DFT results

PBEsol+SOC predicts that Cs2MoOBr5 [I4mm, tetragonal] (+3% (001) biaxial strain) has a magnetization M of 0.11 Bohr magnetons per atom.
PBEsol gives Hf2ZrVN4 [P4mm, tetragonal] (remark: not the ground state) a magnetization M of 0.14 Bohr magnetons per atom.
HSEsol gives MnGa [P213, cubic] (pressurized to 15 GPa) a magnetization M of 1.59 Bohr magnetons per atom.
HSE06 gives Na2AuCoO4 [Pm, monoclinic] a magnetization M of 0.00 Bohr magnetons per atom.